| Formula | Space group | Case | Theory | Electronic density of states near the Fermi level (within about 0.4 eV) [states/eV per atom] |
|---|---|---|---|---|
| CoAl4 | I4/mmm | neutral vacant Al site (13-fold site), periodic cell with 25 atoms | HSEsol | 0.300 |